{"formula": "alpha-Al2O3", "sg": "R-3c", "case": "C on O's site next to interstitial Cu, charge +1, spin 1, about C1 symmetry, nucleus: O with 4 Al at 1.85 to 2.15 Å and 1 Cu at 1.98 Å, 2.88 Å from the atom with the most spin", "xc": "r2SCAN on HSE06 geometries", "quadrupole coupling eQVzz/h of ¹⁷O [MHz]": 1.35, "net spin on the atom (in its Voronoi cell) [electrons]": 0.071}